{"formula": "amorphous SiO₂ with 4.1×10¹⁴ OH/cm²", "case": "reaction [C5H13O2Si]* + Mo(cht)(CO)3 → [C5H13O2Si]Mo(cht)(CO)2* + CO (Mo(cht)(CO)3 = tricarbonyl(cycloheptatriene)molybdenum) at a full inhibitor layer of trimethoxy(propyl)silane (bound by Si(nPr)(OMe)3 + H* → SiC5H13O2* + CH4O; 2.8 per nm²), supercell area 1.45 nm², p_gas = 10 Pa", "xc": "transition-state theory on HSE06-D3(BJ)//r2SCAN+rVV10", "remark": "not checked against measurements; an unconfirmed saddle; one patch of a glass that a learned potential made; the slab has a lower form; with estimated vibrations", "base-10 logarithm of the per-site net rate in s⁻¹ at 150 °C, assuming no competing reactions": -17.6, "base-10 logarithm of the per-site net rate in s⁻¹ at 250 °C, assuming no competing reactions": -14.5, "base-10 logarithm of the per-site net rate in s⁻¹ at 350 °C, assuming no competing reactions": -12.4}